At the GGA-PBEsol level, Pb2GeGa5 (space group P3m1, No. 156) shows a calculated band gap of 0.0 eV.

According to GGA-PBE, Mn2V2CP2 (space group P-62m) has a largest spin moment on one atom of 1.930 μB.